formula, symmetry, method, result
B3N3H6Cl6, Pnma, r2SCAN + spin-orbit coupling, valence spin splitting 0.00 meV; valence spin splitting coefficient α 0.00 eV Å; conduction spin splitting 0.00 meV; conduction spin splitting coefficient α 0.00 eV Å
LaAl3(BO3)4, R32, r2SCAN + spin-orbit coupling, valence spin splitting 0.00 meV; conduction spin splitting 43 meV
NbCa2K3O6, C2/m, r2SCAN + spin-orbit coupling, valence spin splitting 0.00 meV; valence spin splitting coefficient α 0.00 eV Å; conduction spin splitting 0.00 meV; conduction spin splitting coefficient α 0.00 eV Å
CaPO3, P21/c, r2SCAN + spin-orbit coupling, valence spin splitting 0.00 meV; valence spin splitting coefficient α 0.00 eV Å; conduction spin splitting 0.00 meV; conduction spin splitting coefficient α 0.00 eV Å
C16H10, P21/c, r2SCAN + spin-orbit coupling, valence spin splitting 0.00 meV; valence spin splitting coefficient α 0.00 eV Å; conduction spin splitting 0.00 meV; conduction spin splitting coefficient α 0.00 eV Å
FrKBr2, R-3m, r2SCAN + spin-orbit coupling, valence spin splitting 0.00 meV; valence spin splitting coefficient α 0.00 eV Å; conduction spin splitting 0.00 meV; conduction spin splitting coefficient α 0.00 eV Å
Na2BaHfF8, P2/m, r2SCAN + spin-orbit coupling, valence spin splitting 0.00 meV; valence spin splitting coefficient α 0.00 eV Å; conduction spin splitting 0.00 meV; conduction spin splitting coefficient α 0.00 eV Å
TlCsGeO4, P21/m, r2SCAN + spin-orbit coupling, valence spin splitting 0.00 meV; valence spin splitting coefficient α 0.00 eV Å; conduction spin splitting 0.00 meV; conduction spin splitting coefficient α 0.00 eV Å
boron trioxide, R-3c, r2SCAN + spin-orbit coupling, valence spin splitting 0.00 meV; valence spin splitting coefficient α 0.00 eV Å; conduction spin splitting 0.00 meV; conduction spin splitting coefficient α 0.00 eV Å
Cs2CdZn2O4, C2/m, r2SCAN + spin-orbit coupling, valence spin splitting 0.00 meV; valence spin splitting coefficient α 0.00 eV Å; conduction spin splitting 0.00 meV; conduction spin splitting coefficient α 0.00 eV Å
KRbGeSeS2, C2/m, r2SCAN + spin-orbit coupling, valence spin splitting 0.00 meV; valence spin splitting coefficient α 0.00 eV Å; conduction spin splitting 0.00 meV; conduction spin splitting coefficient α 0.00 eV Å
NaCuHf2Se5, Cmcm, r2SCAN + spin-orbit coupling, valence spin splitting 0.00 meV; valence spin splitting coefficient α 0.00 eV Å; conduction spin splitting 0.00 meV; conduction spin splitting coefficient α 0.00 eV Å
C4H8Cl2GeO2, C2/c, r2SCAN + spin-orbit coupling, valence spin splitting 0.00 meV; valence spin splitting coefficient α 0.00 eV Å; conduction spin splitting 0.00 meV; conduction spin splitting coefficient α 0.00 eV Å
Li2PbCeSe4, P2/m, r2SCAN + spin-orbit coupling, valence spin splitting 0.00 meV; valence spin splitting coefficient α 0.00 eV Å; conduction spin splitting 0.00 meV; conduction spin splitting coefficient α 0.00 eV Å
Fr2O2F6, P1, r2SCAN + spin-orbit coupling, valence spin splitting 2 meV; conduction spin splitting 3 meV
Bi2Se3O10, C2/c, r2SCAN + spin-orbit coupling, valence spin splitting 0.00 meV; valence spin splitting coefficient α 0.00 eV Å; conduction spin splitting 0.00 meV; conduction spin splitting coefficient α 0.00 eV Å
NbO(AsO4), Pnma, r2SCAN + spin-orbit coupling, valence spin splitting 0.00 meV; valence spin splitting coefficient α 0.00 eV Å; conduction spin splitting 0.00 meV; conduction spin splitting coefficient α 0.00 eV Å
YAg2KBr6, R3, r2SCAN + spin-orbit coupling, valence spin splitting 8 meV; conduction spin splitting 0.00 meV
Ca4Si3O11H2, Ama2, r2SCAN + spin-orbit coupling, valence spin splitting 1 meV; conduction spin splitting 0.00 meV
Ti3MgLa2Ba2O12, R-3m, r2SCAN + spin-orbit coupling, valence spin splitting 0.00 meV; valence spin splitting coefficient α 0.00 eV Å; conduction spin splitting 0.00 meV; conduction spin splitting coefficient α 0.00 eV Å
TiPb3O6, Cmc21, r2SCAN + spin-orbit coupling, valence spin splitting 2 meV; conduction spin splitting 0.00 meV
ScPSe3S, P-1, r2SCAN + spin-orbit coupling, valence spin splitting 0.00 meV; valence spin splitting coefficient α 0.00 eV Å; conduction spin splitting 0.00 meV; conduction spin splitting coefficient α 0.00 eV Å
Bi4SrSi3O13, P63, r2SCAN + spin-orbit coupling, valence spin splitting 13 meV; conduction spin splitting 140 meV; conduction spin splitting coefficient α 0.57 eV Å
CaAgK2Cl5, Cmc21, r2SCAN + spin-orbit coupling, valence spin splitting 78 meV; valence spin splitting coefficient α 0.49 eV Å; conduction spin splitting 0.00 meV
CaSO4·2H2O, C2/c, r2SCAN + spin-orbit coupling, valence spin splitting 0.00 meV; valence spin splitting coefficient α 0.00 eV Å; conduction spin splitting 0.00 meV; conduction spin splitting coefficient α 0.00 eV Å
C3H5N9, P-1, r2SCAN + spin-orbit coupling, valence spin splitting 0.00 meV; valence spin splitting coefficient α 0.00 eV Å; conduction spin splitting 0.00 meV; conduction spin splitting coefficient α 0.00 eV Å
Sr2BaI6, C2/m, r2SCAN + spin-orbit coupling, valence spin splitting 0.00 meV; valence spin splitting coefficient α 0.00 eV Å; conduction spin splitting 0.00 meV; conduction spin splitting coefficient α 0.00 eV Å
HfO2, P42/nmc, r2SCAN + spin-orbit coupling, valence spin splitting 0.00 meV; valence spin splitting coefficient α 0.00 eV Å; conduction spin splitting 0.00 meV; conduction spin splitting coefficient α 0.00 eV Å
SnAg2BaSeS3, P1, r2SCAN + spin-orbit coupling, valence spin splitting 0.00 meV; conduction spin splitting 0.00 meV; conduction spin splitting coefficient α 0.08 eV Å
C11H20Cl3NO3, P21, r2SCAN + spin-orbit coupling, valence spin splitting 0.00 meV; conduction spin splitting 2 meV
C3H9B3Cl9N3Si3, R3c, r2SCAN + spin-orbit coupling, valence spin splitting 0.00 meV; conduction spin splitting 0.00 meV
YLaH2Cl4, P-6m2, r2SCAN + spin-orbit coupling, valence spin splitting 1 meV; conduction spin splitting 0.00 meV